When the reaction CH3CH(CH3)OH* → CH3CH(CH2)OH* + H* on Ru(0001) precovered with 1.3 hfac per nm² (1.59 nm² cell, hfac: hexafluoroacetylacetonate) is calculated with r2SCAN+rVV10//rev-vdW-DF2 (remark: the same calculation in rev-vdW-DF2 missed its lab check on clean surfaces' barriers; any barrier to entering the layer is left out), the transition-state level on the energy profile, with the gas-phase reactant as zero is -0.98 eV.